Calculated properties

the reaction Rh(cod)(Cp)* + O* → Rh(cyclo[CCHCHCHCH])(cod)* + OH* on Rh(211) precovered with 7.9 O per nm², 1.78 nm² cell, cod: 1,5-cyclooctadiene | harmonic transition-state theory on optB88-vdW//rev-vdW-DF2 (remark: the same calculation in rev-vdW-DF2 missed its lab check on clean surfaces' barriers; the surface itself rearranges; the layer rearranges into a higher form than its reference, and a lower one may exist; an adsorbate's ring lies on the surface, and has nearly left its metal; may be too fast, as any rise to the separated fragments isn't counted) | 200 °C forward rate constant per site at unit coverages, log10(k/s⁻¹) 4.6 | 300 °C forward rate constant per site at unit coverages, log10(k/s⁻¹) 6.1 | 400 °C forward rate constant per site at unit coverages, log10(k/s⁻¹) 7.2
surface reaction IrF<sub>6</sub>_ads → IrF<sub>5</sub>_ads + F_ads on Ir(111) with 21.3 × 10¹⁴ cm⁻² of preadsorbed B, cell cross-section 1.03 nm^2 | harmonic transition-state theory on r²SCAN+rVV10//rev-vdW-DF2 (remark: the same calculation in rev-vdW-DF2 missed its lab check on clean surfaces' barriers; the surface itself rearranges; an adsorbed state may be short-lived; the search may have missed a lower arrangement of the layer; may be too fast, as any rise to the separated fragments isn't counted) | base-10 logarithm of the forward reaction rate constant in s⁻¹ at 200 °C 12.0 | base-10 logarithm of the forward reaction rate constant in s⁻¹ at 300 °C 12.1 | base-10 logarithm of the forward reaction rate constant in s⁻¹ at 400 °C 12.2
reaction HCOOH* → HCOO* + H* on Ru(0001) precovered with 1.3 DMBD per nm², 1.59 nm² cell, dmbd: 2,3-dimethylbutadiene | harmonic transition-state theory on optB88-vdW//rev-vdW-DF2 (remark: the same calculation in rev-vdW-DF2 missed its lab check on clean surfaces' barriers) | base-10 logarithm of the forward reaction rate constant in s⁻¹ at 200 °C 13.0 | base-10 logarithm of the forward reaction rate constant in s⁻¹ at 300 °C 13.1 | base-10 logarithm of the forward reaction rate constant in s⁻¹ at 400 °C 13.1 | log₁₀(k_−1/s⁻¹), reverse step, per site with θ = 1 for each reacting adsorbate, T = 300 °C 2.9
reaction MoH2(EtCp)2* → MoH(EtCp)2* + H* on Mo(110) precovered with 9.1 O per nm², cell cross-section 1.75 nm^2 | harmonic transition-state theory on optB88-vdW//rev-vdW-DF2 (remark: the same calculation in rev-vdW-DF2 missed its lab check on clean surfaces' barriers; an adsorbate's ring lies on the surface, and has nearly left its metal; may be too fast, as any rise to the separated fragments isn't counted) | base-10 logarithm of the forward reaction rate constant in s⁻¹ at 200 °C 10.2 | base-10 logarithm of the forward reaction rate constant in s⁻¹ at 300 °C 10.7 | base-10 logarithm of the forward reaction rate constant in s⁻¹ at 400 °C 11.0
Al(CH<sub>3</sub>CH(CH<sub>2</sub>)CH<sub>3</sub>)F<sub>2</sub>* → Al(CH<sub>3</sub>CH(CH<sub>2</sub>)CH<sub>3</sub>)F* + F* on the Al-terminated NiAl(100) surface | harmonic transition-state theory on optB88-vdW//rev-vdW-DF2 (remark: the same calculation in rev-vdW-DF2 missed its lab check on barriers) | base-10 logarithm of the forward reaction rate constant in s⁻¹ at 200 °C 9.1 | base-10 logarithm of the forward reaction rate constant in s⁻¹ at 300 °C 9.8 | base-10 logarithm of the forward reaction rate constant in s⁻¹ at 400 °C 10.3 | log₁₀(k_−1/s⁻¹), reverse step, per site with θ = 1 for each reacting adsorbate, T = 300 °C 9.7 | common logarithm of the reaction probability per molecule striking the surface from the gas at 300 °C 0.0